{"compound": "Pca2_1 ZrO2 (111) slab in vacuum (2 cation layers)", "system": "polar along c, both faces bare", "method": "one-shot HSE06 on r²SCAN+rVV10 orbitals and geometries", "remark": "not checked against measurements; the k-mesh can miss a band edge", "electron affinity (from the bulk band edge, polarization's positive face) [eV]": 2.22, "electron affinity (from the bulk band edge, polarization's negative face) [eV]": 2.58}
{"compound": "nonpolar o-phase (Pbcn) HfO2 (101) film with 8 layers of metal ions and vacuum on both sides", "system": "indexing cell: 4.9 × 5.7 × 5.2 Å, adsorbates: none", "method": "one-shot HSE06 on r²SCAN+rVV10 orbitals and geometries", "remark": "not checked against measurements; the k-mesh can miss a band edge", "electron affinity (from the bulk band edge, mean of both faces) [eV]": 1.35}
{"compound": "a free-standing (001) film of 6 cation layers cut from polar orthorhombic (Pca21) Hf0.5Zr0.5O2", "system": "polar axis c, Hf and Zr in alternate planes, at +3% biaxial strain, with 1 × (OH⁻ added on the positive face and H⁺ added on the negative face) per 28 Å² cell", "method": "r²SCAN+rVV10", "remark": "not checked against measurements; sensitive to the arrangement of H; the k-mesh can miss a band edge", "electron affinity (from the bulk band edge, polarization's positive face) [eV]": 2.36, "electron affinity (from the bulk band edge, polarization's negative face) [eV]": 1.65}
{"compound": "a free-standing (110) film of 6 cation layers cut from rutile (P42/mnm) TiO2", "system": "2×1 cell, bare", "method": "r²SCAN+rVV10", "remark": "not checked against measurements; the k-mesh can miss a band edge", "electron affinity (from the bulk band edge, mean of both faces) [eV]": 5.26}